Calculated properties

[r2SCAN] Hf3Tc3BeGe2 [#189]: ω_log (r2SCAN) = 17.7 meV, intrinsic London penetration depth calculated with r²SCAN = 86 nm, clean-limit coherence length (r2SCAN) = 365 nm, λ⟨ω²⟩ (r2SCAN) = 224 meV²
[r2SCAN] AgTe2 [#205]: ω_log (r2SCAN) = 6.9 meV, intrinsic London penetration depth calculated with r²SCAN = 76 nm, clean-limit coherence length (r2SCAN) = 130 nm, relative spread of the superconducting gap Δ_k across the Fermi surface in r2SCAN = 29 %, λ⟨ω²⟩ (r2SCAN) = 59 meV²
[r2SCAN] ZrCu2Cd [#225]: ω_log (r2SCAN) = 13.0 meV, λ⟨ω²⟩ (r2SCAN) = 60 meV², B_c(0 K) = 0 mT
[r2SCAN] Nb4CuBe [#124]: ω_log (r2SCAN) = 16.6 meV, intrinsic London penetration depth calculated with r²SCAN = 77 nm, ξ_clean = 115 nm, relative spread of the superconducting gap Δ_k across the Fermi surface in r2SCAN = 44 %, λ⟨ω²⟩ (r2SCAN) = 234 meV²
[r2SCAN] Zr4Tc3Pt [#229]: ω_log (r2SCAN) = 17.9 meV, λ⟨ω²⟩ = 88 meV²
[r2SCAN] CaSiH [R-3m]: ω_log (r2SCAN) = 27.4 meV, λ⟨ω²⟩ (r2SCAN) = 741 meV²
[r2SCAN] NaCaPtH6 [F-43m]: ω_log (r2SCAN) = 67.3 meV, intrinsic London penetration depth calculated with r²SCAN = 70 nm, clean-limit coherence length (r2SCAN) = 437 nm, relative spread of the superconducting gap Δ_k across the Fermi surface in r2SCAN = 14 %, λ⟨ω²⟩ (r2SCAN) = 6177 meV²
[r2SCAN] Sc2PbC [P63/mmc]: ω_log (r2SCAN) = 17.2 meV, λ⟨ω²⟩ = 341 meV²
[r2SCAN] PtTl2 [I4/mcm]: ω_log (r2SCAN) = 5.5 meV, intrinsic London penetration depth calculated with r²SCAN = 53 nm, clean-limit coherence length (r2SCAN) = 255 nm, relative spread of the superconducting gap Δ_k across the Fermi surface in r2SCAN = 32 %, λ⟨ω²⟩ (r2SCAN) = 34 meV²
[r2SCAN] CuZr2S4 [Fd-3m]: ω_log (r2SCAN) = 17.7 meV, defect-free London length λ_L = 75 nm, clean-limit coherence length (r2SCAN) = 334 nm, relative spread of the superconducting gap Δ_k across the Fermi surface in r2SCAN = 49 %, λ⟨ω²⟩ (r2SCAN) = 259 meV²
[r2SCAN] ScTiMo2C4 [#164]: ω_log (r2SCAN) = 32.9 meV, intrinsic London penetration depth calculated with r²SCAN = 96 nm, clean-limit coherence length (r2SCAN) = 3 nm, relative spread of the superconducting gap Δ_k across the Fermi surface in r2SCAN = 22 %, λ⟨ω²⟩ (r2SCAN) = 2732 meV²
[r2SCAN] CaPt3As [#107]: ω_log (r2SCAN) = 11.9 meV, defect-free London length λ_L = 64 nm, clean-limit coherence length (r2SCAN) = 496 nm, λ⟨ω²⟩ (r2SCAN) = 113 meV²
[r2SCAN] LaPtPb [#189]: ω_log (r2SCAN) = 8.3 meV, λ⟨ω²⟩ = 31 meV²
[r2SCAN] Li2RhIn [#216]: ω_log (r2SCAN) = 13.6 meV, λ⟨ω²⟩ (r2SCAN) = 138 meV², B_c(0 K) = 0 mT
[r2SCAN] CaC6 [P6/mmm]: ω_log (r2SCAN) = 25.9 meV, intrinsic London penetration depth calculated with r²SCAN = 46 nm, clean-limit coherence length (r2SCAN) = 28 nm, relative spread of the superconducting gap Δ_k across the Fermi surface in r2SCAN = 44 %, λ⟨ω²⟩ (r2SCAN) = 4570 meV²
[r2SCAN] PtCuSb [#216]: ω_log (r2SCAN) = 3.2 meV, intrinsic London penetration depth calculated with r²SCAN = 41 nm, clean-limit coherence length (r2SCAN) = 150 nm, relative spread of the superconducting gap Δ_k across the Fermi surface in r2SCAN = 25 %, λ⟨ω²⟩ (r2SCAN) = 62 meV²